Simulation summary

| Crystal | Symmetry | System | measured | Functional | Remark | Result |
|---|---|---|---|---|---|---|
| BePbAs<sub>2</sub> | #160 | - | - | GGA-PBE | - | heat of formation 0.1 eV per atom |
| WTi<sub>3</sub>Si<sub>3</sub>Ge | #6 | +1.2% biaxial strain in the (001) plane | - | PET-OMat-S (machine-learned potential) | - | strain energy 3.190 meV atom⁻¹; avg. in-plane stress (+ = tension) 2.628 GPa |
| Cd2TiGeO6 | R3 | - | - | HSE06 hybrid DFT | - | calculated direct band gap 3.883 eV |
| Ag<sub>2</sub>CdHgAs<sub>2</sub>S<sub>6</sub> | #1 | - | - | DFT-LDA | - | heat of formation -0.3 eV per atom |
| In<sub>3</sub>Ga<sub>2</sub>P<sub>5</sub> | #160 | -1.5% biaxial strain in the (0001) plane | - | GGA-PBEsol | - | directionally averaged hole effective mass (harmonic mean) 0.166 m_e; strain energy 5.183 meV atom⁻¹; avg. in-plane stress (+ = tension) -2.368 GPa |
| TaNbMo<sub>2</sub>Al<sub>12</sub> | #47 | - | - | r2SCAN meta-GGA | - | lattice parameter a 3.791 angstrom; lattice constant b 7.660 angstrom; c-axis length 8.412 angstrom; ρ<sub>calc</sub> 5.367 g/cm3; mean nearest-neighbor separation 2.684 angstrom; minimum distance from Mo to its nearest neighbors 2.632 angstrom |
| TaWN<sub>2</sub> | #156 | - | - | r2SCAN meta-GGA | doubtful: it includes the strain energy of another functional's geometry | heat of formation -0.5 eV per atom |
| MoSi2-type Hf2Cu | I4/mmm | +2.4% uniaxial strain along [001] | - | GGA-PBE | without LO-TO splitting | highest optical phonon frequency at Γ 151 cm⁻¹ |
| Ca<sub>6</sub>BiSbN<sub>2</sub> | #225 | - | - | DFT-LDA | - | G<sub>VRH</sub> 54.90 GPa; Young's modulus (Voigt–Reuss–Hill average) 127.4 GPa; elastic stiffness constant C<sub>11</sub> 136.5 GPa; elastic stiffness constant C<sub>12</sub> 25.37 GPa; elastic stiffness constant C<sub>44</sub> 54.46 GPa |
| BaBeSe2 | P3m1 | - | - | HSE03 | - | calculated band gap 1.5 eV |
| BiGaO2Te | I4mm | - | - | GGA-PBE | - | volume per atom 18 A^3/atom |
| HfZrNb<sub>2</sub>O<sub>8</sub> | #25 | -0.5% biaxial strain in the (001) plane | - | r2SCAN meta-GGA | doubtful: the average over energy may be far from the value at the Fermi level itself, and can even change the other way | D(E) averaged from about 0.4 eV below to about 0.4 eV above E<sub>F</sub> 0.473 states/eV per atom |
| GdRu<sub>2</sub> | #227 | on the lattice of GdFe2 | - | GGA-PBEsol | doubtful: the average over energy may be far from the value at the Fermi level itself, and can even change the other way | D(E) averaged from about 0.2 eV below to about 0.2 eV above E<sub>F</sub> 0.992 states/eV per atom |
| rutile germanium oxide | - | -1% biaxial strain in the (001) plane | unstrained GeO2 (rutile, P42/mnm): band gap 4.68 eV | HSE06@PBE | - | calculated band gap 3.1 eV |
| Cs<sub>2</sub>ZnS<sub>2</sub> | #72 | +4.5% biaxial strain in the (001) plane | - | DFT-LDA | - | calculated direct band gap 2.474 eV |
| Pd<sub>6</sub>Ge<sub>2</sub>Si | #174 | - | - | PET-OMat-S (machine-learned potential) | - | minimum optical phonon frequency ω<sub>min</sub> at the Γ point (imaginary modes negative) 10.30 cm⁻¹ |